First-principles data

## Ba4SrBi3O12 (C2/m, No. 12)
r2SCAN results
small-sphere absorption in water over the 400–700 nm range: 8.1 μm²/μm³
small-sphere absorption in water over the 700–1350 nm range: 1.7 μm²/μm³

## Li2SrCu2Sb2 (R-3m)
r2SCAN results
N(EF) with SOC: 0.11 per eV per atom